compound & symmetry & functional & result \\
\hline
Be2F8K2Pb & No. 166 & r2SCAN shifted to the HSE06 gap with spin–orbit coupling & refractive index at 589 nm (across c) 1.55; refractive index at 589 nm (along c) 1.56 \\
RbCaZnF6 & Imma & r2SCAN shifted to the HSE06 gap & refractive index at 589 nm (along a) 2.42; refractive index at 589 nm (along b) 1.46; refractive index at 589 nm (along c) 2.55 \\
Br9P2Rb3 & No. 164 & r2SCAN+rVV10 shifted to the HSE06 gap & refractive index at 589 nm (across c) 2.77; refractive index at 589 nm (along c) 2.92 \\
CuLiSe3Zr & No. 11 & r2SCAN shifted to the HSE06 gap & refractive index at 589 nm (at 38° from c) 3.06; refractive index at 589 nm (along b) 3.65; refractive index at 589 nm (at 52° from a) 3.66 \\
NaPSe4Tl2 & No. 121 & r2SCAN+rVV10 shifted to the HSE06 gap & refractive index at 589 nm (across c) 3.24; refractive index at 589 nm (along c) 2.98 \\
OSe2Tl6 & No. 12 & r2SCAN+rVV10 shifted to the HSE06 gap & refractive index at 589 nm (along b) 3.90; refractive index at 589 nm (at 31° from a) 4.32; refractive index at 589 nm (at 42° from c) 4.86 \\
Na2PtS2 & Cmc21 & r2SCAN shifted to the HSE06 gap & refractive index at 589 nm (along a) 2.93; refractive index at 589 nm (along b) 2.28; refractive index at 589 nm (along c) 2.43 \\
Br6RbSrTm & No. 163 & r2SCAN+rVV10 shifted to the HSE06 gap & refractive index at 589 nm (across c) 1.74; refractive index at 589 nm (along c) 1.73 \\